{"formula": "amorphous In-Ga-Zn oxide (In:Ga:Zn = 4:2:3)", "case": "O atom (bonded to 3 In; 3.48 Å from the defect) at an O vacancy (charge +2; the missing O was bonded to 2 In, 1 Ga and 1 Zn; nearest metals Ga at 2.1 Å, In at 2.4 Å, In at 2.5 Å, Zn at 2.7 Å and In at 3.0 Å)", "xc": "LAK on r²SCAN geometries", "remark": "such values missed their lab check; a learned potential made the glass", "¹⁷O quadrupolar coupling constant C_Q [MHz]": 5.17}
{"formula": "SiCl adsorbed on Co/Si-terminated CoSi2(110)", "case": "supercell area of 1.21 nm²", "xc": "RPBE//rev-vdW-DF2", "remark": "not checked against measurements; lies above a mixture of thinner and denser layers in rev-vdW-DF2", "adlayer formation energy per adsorbate at 3.3 nm⁻², from SiH4(g), HCl(g) and H2(g) [eV]": -1.19, "adlayer formation energy per adsorbate at 4.9 nm⁻², from SiH4(g), HCl(g) and H2(g) [eV]": -1.13, "adlayer formation energy per adsorbate at 8.2 nm⁻², from SiH4(g), HCl(g) and H2(g) [eV]": -0.98}
{"formula": "amorphous Ta2O5 with 4.7 OH per 100 Å² of surface", "case": "reaction C4H10O3P* + H2 → BuPO3H2 + H* at a full inhibitor layer of butylphosphonic acid (bound by BuPO3H2 + OH* → PC4H10O3* + H2O; 4.7 per nm²), surface cell area 1.27 nm²", "xc": "optB88-vdW//r²SCAN+rVV10", "remark": "r2SCAN+rVV10 missed its lab check on layers' densities and losses; one patch of a glass that a learned potential made; the reference surface relaxed to a lower form; the slab has a lower form", "energy barrier with respect to the adsorbed state [eV]": 0.90, "apparent barrier (transition state vs. separated reactants) [eV]": 0.70, "reaction energy before product desorption, relative to the separated reactants [eV]": 0.66, "overall reaction energy, separated reactants to separated products [eV]": 2.78, "product desorption energy [eV]": 2.12}
{"formula": "electron-induced dipolar dissociation of gaseous Si(NH2)2 into Si(NH2)⁺ and NH2⁻", "xc": "ωB97M-V//ωB97X-D3(BJ)", "remark": "not checked against measurements", "thermochemical onset at 0 K [eV]": 10.30}
{"formula": "H-passivated Si(001)-(2×1)", "case": "reaction H* + H* → H2(g) (recombinative desorption) with one atom from each of two neighbouring top atoms that aren't dimerised (SiH-H and SiH-H), 2.36 nm² supercell", "xc": "ωB97M-V//r²SCAN+rVV10 with a CCSD(T) cluster correction", "remark": "r2SCAN+rVV10 missed its lab check on barriers; a lower path may exist", "activation energy barrier (Ea) [eV]": 3.02, "reverse activation energy from the adsorbed products [eV]": 2.80}
{"formula": "reaction Mo((CH3)3CN)2(N(CH3)2)(NH2)* → Mo((CH3)3CN)2(HN(CH3)2)(NH)* on Mo/N-terminated β-Mo2N(001)", "xc": "harmonic transition-state theory on RPBE//rev-vdW-DF2", "log10(kf/s⁻¹) at 200 °C": -2.2, "log10(kf/s⁻¹) at 300 °C": 0.7, "log10(kf/s⁻¹) at 400 °C": 2.7, "lg(k_rev/s⁻¹) at 300 °C": 10.3}
{"formula": "amorphous SiO2 with 4.1 OH per 100 Å² of surface", "case": "reaction O-H* + RuO4 → O-RuO3(OH)* at a full inhibitor layer of butanoic acid (bound by nPrCOOH + OH* → C4H7O2* + H2O; 3.4 per nm²), 10 Pa gas pressure, 1.45 nm² cell", "xc": "transition-state theory on HSE06-D3(BJ)//r²SCAN+rVV10", "remark": "not checked against measurements; an unconfirmed saddle; one patch of a glass that a learned potential made; the slab has a lower form; with estimated vibrations", "log10 of the surface reaction rate constant relative to the adsorbed state, k in s⁻¹, T = 250 °C": -8.9}
{"formula": "decomposition of surface-bound CCHCH(O)CHCHC to surface-bound CCHCHC(O)CHC and hydrogen adatom on Ru(10-15)", "xc": "harmonic transition-state theory on rev-vdW-DF2", "remark": "this method missed its lab check on barriers", "log10(kf/s⁻¹) at 200 °C": 3.9, "log10(kf/s⁻¹) at 300 °C": 5.6, "log10(kf/s⁻¹) at 400 °C": 6.9, "log10 of the reverse reaction rate per site in s⁻¹ at unit coverages and 300 °C": -2.1}